Calculated properties

Calculations on a dilute Zn solute in Sc3In (space group Pm-3m) with DFT (r2SCAN) (remark: it replaces In; with a chemical potential of -1.46 eV for the replaced atom) yield a solution energy relative to the elemental solute of -0.38 eV.
Calculations on trigonal NiPtIrO6 (space group P-31c) with DFT (r2SCAN) yield a site-projected magnetic moment of Ni of -1.49 μ_B, a site-projected magnetic moment of Pt of 0.11 μ_B, a site-projected magnetic moment of Ir of 0.90 μ_B and a site-projected magnetic moment of O of 0.17 μ_B.
Calculations on the (001) surface of tarapacaite (K2CrO4) (outermost layer K, subsurface 2 O, from the bulk band edges) with DFT (r2SCAN) yield an ionization energy of 5.81 eV.
With r2SCAN+rVV10, we obtain for monoclinic Bi2ScS4Br (space group C2/m) a rigid-layer exfoliation energy of 42.0 meV Å⁻², a center-to-center distance between adjacent layers in the bulk of 4.22 Å and a shortest interatomic distance between layers of 3.20 Å.
Calculations on the (011) surface of SrAl2S4 (space group Cccm) (ending in 2 S over Al) with DFT (r2SCAN) yield a surface relaxation Δz of the outer S atoms (relative to the slab center, outward positive) of 0.06 Å.
With hybrid DFT (HSE06), we obtain for the (001) surface of monoclinic Y2Si4CN6 (space group P21/c) (outermost layer a half-occupied layer of N, subsurface N, from the bulk band edges) an electron affinity χ of 1.47 eV.
With r2SCAN+U, we obtain for the (110) surface of tetragonal NbVO4 (space group I41md) (outermost layer 2 O, subsurface NbV) a surface energy σ of 1.14 J m⁻².
With DFT (r2SCAN), we obtain for the (001) surface of orthorhombic YZn3 (space group Pnma) (outermost layer Y, subsurface Zn) a surface energy σ of 1.27 J m⁻².
With DFT (r2SCAN), we obtain for the (100) surface of tetragonal LaMn4Al8 (space group I4/mmm) (outermost layer LaAl4, subsurface Al) a work function of 3.94 eV.
With DFT (r2SCAN), we obtain for monoclinic BaPt2P3 (space group P21/c) an E_hull of 0.0 meV atom⁻¹, a cohesive energy (E_coh) of 4.97 eV atom⁻¹, a density of 7.58 g/cc and a ΔHf (incl. SOC) of -1.028 eV atom⁻¹.
Calculations on V on Nb's site in sulvanite Cu3NbTe4 (space group P-43m) with hybrid DFT (HSE06) yield an E(0/−) - E_VBM of 0.88 eV, an E_CBM - E(0/−) of 0.64 eV, an E(−/2−) - E_VBM of 1.47 eV and an E_CBM - E(−/2−) of 0.06 eV.
With r2SCAN with HSE06 band edges, we obtain for Li on Ca's site in Ca3Al2P4 (space group C2/c) (site 8f at 0.12 0.37 0.97, in the growth that favours it most) a defect formation energy at the valence band maximum (q = +1) of 1.90 eV, a defect formation energy at the valence band maximum (q = 0) of 1.21 eV and a defect formation energy at the valence band maximum (q = -1) of 1.23 eV.